DFT results

As2 Ge1 Hf1 (Pmmn, No. 59), spin-paired calculation by r2SCAN+rVV10 => volume 18.8 Å³ per atom
BaSrZr2O6 (Cmmm) by HSE06 => computed least direct gap 4.99 eV, computed band gap with spin-orbit coupling 4.71 eV, density 5.82 g/cm³, energy above competing phases 20 meV/atom
CuTaO3 (R-3c) by r2SCAN => volume 11.0 Å³ per atom
Te3 Y1 Zr2 (Imm2, No. 44) by r2SCAN+rVV10 (remark: the magnetic order is undecided) => net magnetic moment 0.09 μB per atom
CaNiN (calcium nickel nitride) (P4₂/mmc, No. 131), double counting: following, kelvin: 600 by r2SCAN+DMFT at 600 K, paramagnetic => paramagnet's gap by DMFT 0.0 eV
Na4 S1 Se4 W1 (P2₁, No. 4) by r2SCAN => net magnetic moment 0.00 μB per atom
Gd3RuO7 (Cmc21) by HSE06 => computed least direct gap 2.40 eV
Ga2 Ge3 Ru1 Ti3 (P2₁, No. 4) by r2SCAN => density 6.65 g/cm³, energy above competing phases 196 meV/atom, cohesive energy 4.58 eV/atom, states at Fermi level 0.59 per eV per atom